Computed values

## a-HfO2 slab with 6.7 surface OH per nm², reaction O-H* + GaCl3 → O-GaCl2* + HCl at a full inhibitor layer of (dimethylamino)trimethylsilane (bound by SiMe3(NMe2) + H* → SiC3H9* + C2H7N; 2.5 per nm²), surface cell area 1.19 nm²
r²SCAN+rVV10 results
remark: not checked against measurements; one patch of a glass that a learned potential made
ΔE_rxn (separated reactants → separated products): -0.57 eV